According to PBE, PrCo3B2 (P6/mmm) has an enthalpy of formation of -0.3 eV/atom.
At the r2SCAN+rVV10 level, Tl<sub>8</sub>Rb<sub>6</sub>O<sub>6</sub>Te (No. 148) shows an enthalpy of formation of -0.8 eV/atom.